First-principles data

InHCl4 (C2/c) by DFT-HSE06 → calculated energy band gap 5.12 eV
C11H11ClO3 (P21) by DFT-HSE06 → calculated energy band gap 3.09 eV
intermetallic Ta2FeRh9 (P4/mmm) by DFT-r2SCAN → calculated energy band gap 0.00 eV
C16H13ClO2S (P-1) by DFT-HSE06 → calculated energy band gap 3.48 eV
ordered Hf2.5Ti0.5In (I4/mmm) by DFT-r2SCAN → calculated energy band gap 0.00 eV
cesium cerium yttrium sulfide (Cs4Ce3YS8) (R-3m) by r2SCAN+rVV10 → calculated energy band gap 0.63 eV
potassium copper manganese bromide (K2Cu2MnBr6) (C2/m) by DFT-HSE06 → calculated energy band gap 3.03 eV
intermetallic Pd2HfIn (P4/mmm) by DFT-r2SCAN → calculated energy band gap 0.00 eV; vs lab value: Pd2HfIn (Heusler, Fm-3m): band gap = 0 eV (a metal, no gap)
SrPb2I6 (C2/m) by DFT-HSE06 → calculated energy band gap 3.41 eV
copper indium iridium oxide (Cu2InIrO6) (C2/c) by DFT-r2SCAN → calculated energy band gap 0.00 eV
ordered Mg0.2Cd0.8S (R3m) by DFT-HSE06 → calculated energy band gap 2.39 eV
Pb3O2(SO3) (Cmc21) by DFT-HSE06 → calculated energy band gap 3.69 eV
delafossite AgCrO2 (R-3m) by DFT-HSE06 → calculated energy band gap 3.14 eV; vs lab value: band gap = 1.68 eV
intermetallic Zr3Cu2Zn4 (Cccm) by DFT-r2SCAN → calculated energy band gap 0.00 eV
gadolinium chloride (GdCl3) (P63/m) by DFT-HSE06 → calculated energy band gap 5.28 eV
rubidium silver manganese bromide (RbAg2MnBr8) (P-1) by DFT-HSE06 → calculated energy band gap 0.19 eV